Simulation summary

Formula & Functional & Remark & Result \\
\hline
amorphous ZrO$_{x}$N$_{y}$ (O:N = 55:45) & r²SCAN with HSE06's shift & a learned potential made the glass & theoretical band gap energy by the Tauc method 3.01 eV; n (λ = 633 nm) 2.597 \\
amorphous Zn$_{0.72}$Al$_{0.28}$O$_{1.14}$ & DFT-r2SCAN & a learned potential made the glass & DC dielectric constant 10.8 \\
amorphous Zn$_{0.75}$Si$_{0.17}$Sn$_{0.08}$O$_{1.25}$ & r²SCAN+rVV10 & a learned potential made the glass & material density 4.991 g/cm^3; elastic modulus 89.0 GPa; average cation coordination number 4.32; avg. bond length 1.937 Å; per-atom formation energy -1.91 eV per atom \\
amorphous La$_{0.55}$Ba$_{0.45}$O$_{1.275}$ & r²SCAN+rVV10 & a learned potential made the glass & material density 5.760 g/cm^3; elastic modulus 49.5 GPa; average cation coordination number 5.70; avg. bond length 2.544 Å; per-atom formation energy -3.28 eV per atom \\
amorphous Ga37In32Sn31 oxide & DFT-r2SCAN & a learned potential made the glass & DC dielectric constant 13.7 \\
amorphous SiBMgO$_{x}$N$_{y}$ (Si:B:Mg = 90:5:5, O:N = 26:74) & DFT-r2SCAN & a learned potential made the glass & DC dielectric constant 7.92 \\
amorphous Ge$_{0.13}$Sb$_{0.32}$Te$_{0.55}$ & r²SCAN with HSE06's shift & a learned potential made the glass & n (λ = 1550 nm) 4.980 \\
amorphous Si$_{0.66}$Mg$_{0.19}$Zr$_{0.15}$O$_{1.81}$ & r²SCAN+rVV10 & a learned potential made the glass & material density 2.892 g/cm^3; elastic modulus 77.2 GPa; average cation coordination number 4.41; avg. bond length 1.797 Å; per-atom formation energy -3.06 eV per atom \\
amorphous HfZrO$_{x}$N$_{y}$ (Hf:Zr = 50:50, O:N = 75:25) & r²SCAN+rVV10 & a learned potential made the glass & material density 7.673 g/cm^3; elastic modulus 135 GPa; average cation coordination number 6.15; avg. bond length 2.133 Å; per-atom formation energy -3.16 eV per atom \\
amorphous Si-C-H (33 at.% C and 14 at.% H, balance Si, density 2.418 g/cm³) & r²SCAN with HSE06's shift & a learned potential made the glass; this method failed a lab check: refractive index & n (λ = 633 nm) 3.117 \\
amorphous HfAlZrSiO$_{x}$N$_{y}$ (Hf:Al:Zr:Si = 51:27:17:5, O:N = 79:21) & DFT-r2SCAN & a learned potential made the glass & DC dielectric constant 19.6 \\
amorphous Si65La21Al14 oxide & DFT-r2SCAN & a learned potential made the glass & DC dielectric constant 7.78 \\
amorphous Ta$_{0.54}$Mg$_{0.33}$Hf$_{0.13}$O$_{1.94}$ & DFT-r2SCAN & a learned potential made the glass & DC dielectric constant 15.2 \\
amorphous Ge$_{0.08}$As$_{0.39}$Te$_{0.53}$ & r²SCAN+rVV10 & a learned potential made the glass & material density 5.320 g/cm^3; elastic modulus 19.6 GPa; mean coordination 2.59; avg. bond length 2.627 Å; per-atom formation energy 0.0992 eV per atom \\
amorphous Ti$_{0.65}$Nb$_{0.35}$O$_{2.175}$ & r²SCAN+rVV10 & a learned potential made the glass & material density 4.165 g/cm^3; elastic modulus 99.5 GPa; average cation coordination number 5.64; avg. bond length 1.950 Å; per-atom formation energy -3.11 eV per atom \\
amorphous Zn$_{0.52}$Sn$_{0.32}$Ge$_{0.16}$O$_{1.48}$ & r²SCAN+rVV10 & a learned potential made the glass & material density 5.743 g/cm^3; elastic modulus 93.1 GPa; average cation coordination number 4.83; avg. bond length 1.990 Å; per-atom formation energy -1.67 eV per atom \\
amorphous Ta$_{0.73}$Ti$_{0.17}$Si$_{0.1}$O$_{2.365}$ & r²SCAN with HSE06's shift & a learned potential made the glass & theoretical band gap energy by the Tauc method 4.48 eV; n (λ = 633 nm) 2.095 \\
amorphous In$_{0.18}$Ge$_{0.3}$Te$_{0.52}$ & DFT-r2SCAN & a learned potential made the glass & DC dielectric constant 25.2 \\
amorphous Ti48Ta25Ge20Nb7 oxide & r²SCAN+rVV10 & a learned potential made the glass & material density 5.096 g/cm^3; elastic modulus 91.9 GPa; average cation coordination number 5.27; avg. bond length 1.907 Å; per-atom formation energy -2.87 eV per atom \\
amorphous Si–C–N (57 at.% Si, 7 at.% C and 36 at.% N, density 2.691 g/cm³) & r²SCAN+rVV10 & a learned potential made the glass & elastic modulus 196 GPa; avg. bond length 1.936 Å; per-atom formation energy -0.498 eV per atom; p -3.7 GPa \\
amorphous AlSiYO$_{x}$N$_{y}$ (Al:Si:Y = 40:30:30, O:N = 88:12) & r²SCAN with HSE06's shift & a learned potential made the glass & theoretical band gap energy by the Tauc method 5.58 eV; n (λ = 633 nm) 1.773 \\
amorphous B$_{0.54}$Si$_{0.46}$O$_{1.73}$ & r²SCAN+rVV10 & a learned potential made the glass & material density 1.969 g/cm^3; elastic modulus 33.3 GPa; average cation coordination number 3.45; avg. bond length 1.501 Å; per-atom formation energy -2.74 eV per atom \\
amorphous In$_{0.65}$Al$_{0.35}$O$_{1.5}$ & DFT-r2SCAN & a learned potential made the glass & DC dielectric constant 14.2 \\
amorphous Si–C (74 at.% Si and 26 at.% C, density 2.414 g/cm³) & r²SCAN+rVV10 & a learned potential made the glass & elastic modulus 155 GPa; avg. bond length 2.152 Å; per-atom formation energy 0.256 eV per atom; p -5.7 GPa \\